First-principles data

BaTeF6 [C2]; r²SCAN; calculated band gap 4.97 eV
BaMnNiAs2 [I-4m2], 120° spiral magnetic order; LDA; net magnetic moment 0.00 μB/atom
RhNiCu2Al4 [Immm]; SevenNet-l3i5 (machine-learned potential); shear modulus (Hill average) 26.25 GPa; Young's modulus (Hill average) 74.10 GPa; highest zone-centre vibration of the computed cell 356.9 cm⁻¹; energy relative to the Amm2 order -0.394 meV/atom; Poisson's ratio (Hill average) 0.411; longitudinal speed of sound in a polycrystal 5.258 km/s
SrSnO3 [Imma], +2% (100) biaxial strain, out-of-plane dimension fixed; r²SCAN; mean electron effective mass 0.32 m_e
Ga3B2Sb5 [I-4m2]; HSE (remark: doubtful: it includes the strain energy of another functional's geometry); formation energy 0.12 eV/atom
TiAu2Zn [P4/mmm]; SevenNet-l3i5 (machine-learned potential); bulk modulus 102 GPa
Sn3Se4Te2 [P3m1], constrained to the Mo3Se4Te2 lattice; r2SCAN+D3(BJ); mean distance to the nearest neighbour 2.805 Å; mean distance from the Sn site to its 6 nearest neighbours 2.808 Å
C4H7BrAtNS2 [Cc]; r²SCAN; volume 15.2 Å³/atom